Computed values

tetragonal GdSi2 / r²SCAN / largest atomic moment: 7.08 μB / magnetisation: 0.00 T / size of the spin polarisation at Fermi level: 0.00 % / lead of parallel spins over the best other order: -31 meV per magnetic atom
IrMoTi3 (space group No. 63) / r²SCAN / largest atomic moment: 0.50 μB / magnetisation: 0.00 T / size of the spin polarisation at Fermi level: 0.00 % / lead of parallel spins over the best other order: -6 meV per magnetic atom